We ran LC-ωPBE-D3(BJ)/SMD//B3LYP-D4 on H3PO4-assisted hydrolysis of the Si–N bond in the silicon nitride cluster model Si(NH2)2(OH)-NHSiH3 in aqueous solution (microsolvated by 3 extra waters, 1 mol/L etchant, associative route) (remark: this method missed its lab check) and found that its Gibbs energy of the eighth transition state relative to the separated reactants (Si-N breaks, 25 °C) is -19.8 kJ/mol and its ΔG_PC relative to isolated reactants (T = 25 °C) is -46.9 kJ mol⁻¹. When aqueous-phase H3PO4-mediated hydrolysis of the Si–N linkage in hydrogen-rich nitride or polysilazane modeled as the SiH(NH2)2-NHSiH3 cluster (microsolvated by 3 extra waters, 1 mol/L etchant, associative route) is calculated with r2SCAN-D4/SMD//B3LYP-D4 (remark: this method missed its lab check; no saddle was found, so a constrained structure stands in for it), the Gibbs energy of the eighth transition state relative to the separated reactants (Si-N breaks, 25 °C) is -30.5 kJ/mol.